Computed values

Ba2AlTaO6 in P4/mmm by GGA-PBE -> energy of formation -2.98 eV/atom
Ca₂ScNbO₆ in I4/m, no. 87 by GGA-PBEsol -> calculated smallest direct gap 3.208 eV
BaZn₄Si₃ in P4/mmm, no. 123 by r²SCAN+rVV10 -> volume 18.7 Å³/atom
LiCaAlF6 in P-31c, +1.5% biaxial strain in the (0001) plane, other dimensions held by DFT-LDA (remark: doubtful) -> hole mass (harmonic mean over directions) 7.468 m_e
ordered In₀.₂₅Ga₀.₇₅As in Amm2, no. 38 by GGA-PBEsol -> volume 24.1 Å³/atom
ordered Si₀.₅Ge₀.₅ in Pmna, no. 53, (001) plane strained biaxially by -3%, remaining dimensions unchanged by GFN1-xTB (tight binding) -> lowest optical phonon at the zone centre (negative if imaginary) 51.89 cm⁻¹
MnIn₂TiO₆ in P6̄m2, no. 187, -2% [112̄0] uniaxial strain by revPBE -> largest spin moment on one atom 3.440 μB
MnFeNi₆ in P4/mmm, no. 123 by MEAM (force field) -> volume 11.3 Å³/atom